Crystal & Space group & System & Theory & Remark & Result \\
\hline
InGaZnO4 & P2/m & Ta on Ga's site, Ga and Zn ordered in rows, charge +2, atom: O with 1 Ta at 1.85 Å and 2 Zn at 2.03 Å, 1.9 Å from the defect & HSE06 ΔSCF on r2SCAN geometries & such values missed their lab check & O 1s BE shift referenced to the same crystallographic site in the pristine host 1.49 eV; O 1s binding energy minus its site-averaged value in the defect-free lattice 1.55 eV \\
substitutional N on the O site in amorphous Ga-Zn-O (Ga:Zn = 1:1) & - & O site, d(Ga–O) = 1.80, 1.83 Å and d(Zn–O) = 1.95 Å in the defect-free cell & HSE06 & a learned potential made the glass; not checked against measurements, and a related check on crystals missed; one site in one model & energy of reaction of ½N$_2$ with the oxygen vacancy of charge 0 to give a filled site of charge -1 (Fermi level at the bottom of the conduction band, negative if energetically favourable) 0.32 eV; energy of reaction of ½N$_2$ with the oxygen vacancy of charge +2 to give a filled site of charge -1 (Fermi level at the bottom of the conduction band, negative if energetically favourable) -1.08 eV \\